Calculated properties

Within HSE06 ΔSCF, a Zn atom (bonded to 3 O at 1.97 to 2.16 Å and 1 Zn at 2.81 Å; 1.8 Å from the defect's centre; 2.9 Å into the amorphous InGaZn4O7 from the interface) at an O vacancy (charge 0; 2.2 Å into the amorphous InGaZn4O7 from the interface) in a stack of a-Al₂O₃ on a-InGaZn₄O₇ (remark: atoms' shifts narrowly missed their lab check; one small model of the interface) is found to have an EB − ⟨EB⟩ for Zn 2p (average taken inside the amorphous InGaZn₄O₇ without the defect) of 0.56 eV.